When TlOF (thallium(III) oxyfluoride) [P4/nmm] is calculated with DFT-HSE06, the calculated band-gap energy is 0.00 eV. When Lu2SeF4 [P4_2/mnm] is calculated with r²SCANh, the calculated band-gap energy is 4.27 eV. When LuWN3 [Pna2_1] is calculated with DFT-HSE06, the calculated band-gap energy is 2.22 eV. We ran DFT-r2SCAN on Rh2Al2Si [P-3m1] and found that its calculated band-gap energy is 0.00 eV. When K2MnCl2F4 [I4/mmm] is calculated with DFT-HSE06, the calculated band-gap energy is 3.23 eV. When Al3RhO6 [R3] (start: r²SCAN) is calculated with GW (G0W0@r²SCAN), the calculated band-gap energy is 4.92 eV. When ScVN2 [P63/mmc] is calculated with DFT-HSE06, the calculated band-gap energy is 0.55 eV. We ran HSE06 with spin-orbit coupling on SrCaBiH [P4/nmm] and found that its calculated band-gap energy is 0.64 eV. We ran DFT-HSE06 on CuMo3Se4 [P-1] and found that its calculated band-gap energy is 0.00 eV. We ran DFT-HSE06 on Th2ZrO6 [Immm] and found that its calculated band-gap energy is 5.24 eV. Experiment gives Zr5Pb3 (P63/mcm) a band gap of 0 eV (D8_8, a metal, no gap). When Zr5Pb3 [P6_3/mcm] is calculated with DFT-PBE, the calculated band-gap energy is 0.00 eV. We ran DFT-HSE06 on Ba2TaCu3P4 [P4_2/nnm] and found that its calculated band-gap energy is 0.10 eV.